Calculated properties

r2SCAN gives rock salt SnSb an intermediate principal plasma energy normalized to the largest of 1.
r2SCAN predicts that NaCoC2O6 [R-3] has a computed E_g of 2.19 eV.
r2SCAN predicts that TlPb5S6 [C2/m] has an enthalpy of formation of -0.59 eV/atom.
r2SCAN gives WNbCN [Pmm2] a volumetric mass density of 11.80 g/cm³, a formation energy ΔE_cp relative to the most competing phases of 58 meV atom⁻¹, a cohesive energy (E_coh) of 7.40 eV/atom and a DOS(E_F) of 0.11 per eV per atom.
r2SCAN+rVV10 predicts that wurtzite ZnS has an enthalpy of formation of -0.97 eV/atom. When ZnS (sphalerite, F-43m) is measured, the formation enthalpy is -206 kJ/mol (298 K).
strained cells' stresses (r2SCAN) predicts that RhLiSeS [P3m1] (temperature: 300, bands: hse06, carriers: holes, doping: 19) has a longitudinal modulus C_L as entered in AMSET of 116 GPa.
HSE06 gives hexagonal Y2O2S a computed lowest direct bandgap of 4.45 eV.
vdW-DF3-opt2 gives LiWN2H3 [P-6m2] a cell volume per atom of 9.2 Å3/atom.
r2SCAN, of the electrons alone, at long wavelengths gives LiTl2GaF6 [Fm-3m] an index of refraction of 1.740 and a n_max − n_min of 0.000.
r2SCAN+rVV10 predicts that Ca3GeSe4 [Pmn2_1] has an electron density-of-states effective mass of 1.38 mₑ, a m*_e along the lightest axis of 0.22 mₑ, an interband spacing to the next-higher band at the electron band edge of 0.41 eV, a DOS effective mass m_d* for holes of 1.38 mₑ, a m_h* along the lightest direction of 0.27 mₑ and a vertical energy spacing from the valence band edge to the next band below of 0.54 eV.
r2SCAN+rVV10, an upper bound predicts that LaLi3As2 [P-3m1] has an energy gain from the polar distortion of 0.0 meV atom⁻¹ and a barrier height ΔE for switching the polarization from +P to −P of 0.0 meV atom⁻¹.
r2SCAN, of the electrons alone, at long wavelengths gives AgI [P3m1] an index of refraction of 2.301 and a n_max − n_min of 0.021. Experiment gives AgI (iodyrite, P63mc) a size of the birefringence of 0.01 (single crystal, at 589 nm). Experiment gives AgI (phase not stated) a refractive index of 2.22.